Calculated properties

ordered Hf$_{0.25}$Ti$_{0.75}$Si (Pmn2$_1$, #31), Pmn21 order with 20% unlike pairs by DFT (PBEsol) (remark: doubtful: it includes the strain energy of another functional's geometry) -> energy relative to the P21/m order with 30% unlike pairs -7.092 meV/atom